Computed values

Crystal, System, Theory, Remark, Result
(001)Si/HfO2 structure, "Si dangling bond (backed by two Si and one O) (charge 0; spin moment 1 μB; 0.5 Å into the Si from the interface; nearest its centre are Si at 0.0 Å, O at 1.7 Å and Si at 2.4 Å) in a stack", PBEsol on HSE06 geometries, atoms' shifts narrowly missed their lab check; one small model of the interface, initial-state Si 2p binding-energy shift caused by the defect (one atom 0.0 Å from the defect's centre) 0.17 eV; initial-state O 1s binding-energy shift caused by the defect (one atom 1.7 Å from the defect's centre) 0.07 eV; initial-state Si 2p binding-energy shift caused by the defect (mean over 2 atoms 2.4 Å from the defect's centre) 0.07 eV; initial-state Si 2p binding-energy shift caused by the defect (one atom 3.1 Å from the defect's centre) 0.02 eV; initial-state O 1s binding-energy shift caused by the defect (one atom 3.4 Å from the defect's centre) 0.01 eV; initial-state Si 2p binding-energy shift caused by the defect (one atom 3.6 Å from the defect's centre) 0.04 eV
SiO2 on (1-100) 4H-SiC, "interstitial C (charge 0; 1.0 Å into the amorphous SiO2 from the interface; nearest its centre are C at 0.0 Å, O at 1.1 Å and C at 1.3 Å) in a stack", PBEsol on HSE06 geometries, atoms' shifts narrowly missed their lab check; one small model of the interface; includes a wider rearrangement of the stack; atoms move off their sites, "initial-state Si 2p binding-energy shift caused by the defect (one atom 3.5 Å from the defect's centre, the higher in value of 2 sorts there) 0.14 eV; initial-state C 1s binding-energy shift caused by the defect (one atom 3.5 Å from the defect's centre) -0.08 eV; initial-state O 1s binding-energy shift caused by the defect (one atom 3.6 Å from the defect's centre) 0.12 eV"
monoclinic HfO2(001)/amorphous SiO2 stack, "O vacancy (charge 0; 4.6 Å into the amorphous SiO2 from the interface; nearest its centre are Si at 1.3 Å, Si at 1.4 Å and O at 2.2 Å) in a stack", PBEsol on HSE06 geometries, atoms' shifts narrowly missed their lab check; one small model of the interface, "initial-state Si 2p binding-energy shift caused by the defect (one atom 1.3 Å from the defect's centre) -0.29 eV; initial-state Si 2p binding-energy shift caused by the defect (one atom 1.4 Å from the defect's centre) -0.25 eV; initial-state O 1s binding-energy shift caused by the defect (mean over 2 atoms 2.2 Å from the defect's centre) 0.06 eV; initial-state O 1s binding-energy shift caused by the defect (one atom 2.4 Å from the defect's centre) -0.03 eV; initial-state O 1s binding-energy shift caused by the defect (one atom 2.6 Å from the defect's centre) -0.01 eV; initial-state O 1s binding-energy shift caused by the defect (one atom 2.7 Å from the defect's centre, the lower in value of 2 sorts there) -0.07 eV"
(110)Si/SiO2 structure, "interstitial H (charge -1; 1.1 Å into the amorphous SiO2 from the interface; nearest its centre are H at 0.0 Å, Si at 1.5 Å and O at 2.4 Å) in a stack", PBEsol on HSE06 geometries, atoms' shifts narrowly missed their lab check; one small model of the interface, initial-state Si 2p binding-energy shift caused by the defect (one atom 3.2 Å from the defect's centre) -0.36 eV; initial-state O 1s binding-energy shift caused by the defect (one atom 3.2 Å from the defect's centre) -0.15 eV; initial-state O 1s binding-energy shift caused by the defect (one atom 3.5 Å from the defect's centre) -0.16 eV; initial-state O 1s binding-energy shift caused by the defect (one atom 3.6 Å from the defect's centre) -0.17 eV; initial-state O 1s binding-energy shift caused by the defect (one atom 3.8 Å from the defect's centre) -0.17 eV; initial-state Si 2p binding-energy shift caused by the defect (mean over 2 atoms 3.9 Å from the defect's centre) -0.15 eV
Si3N4 on Si(001), "N vacancy with added 2 F (charge 0; spin moment 1 μB; at the interface; nearest its centre are F at 1.2 Å, F at 1.2 Å and Si at 1.9 Å) in a stack", PBEsol on HSE06 geometries, atoms' shifts narrowly missed their lab check; one small model of the interface, "initial-state Si 2p binding-energy shift caused by the defect (one atom 3.0 Å from the defect's centre, the lower in value of 2 sorts there) 0.17 eV; initial-state Si 2p binding-energy shift caused by the defect (one atom 3.0 Å from the defect's centre, the higher in value of 2 sorts there) 0.26 eV; initial-state N 1s binding-energy shift caused by the defect (one atom 3.3 Å from the defect's centre) 0.29 eV; initial-state Si 2p binding-energy shift caused by the defect (mean over 2 atoms 3.7 Å from the defect's centre) 0.16 eV; initial-state N 1s binding-energy shift caused by the defect (mean over 2 atoms 3.7 Å from the defect's centre) 0.06 eV; initial-state Si 2p binding-energy shift caused by the defect (one atom 3.8 Å from the defect's centre) -0.20 eV"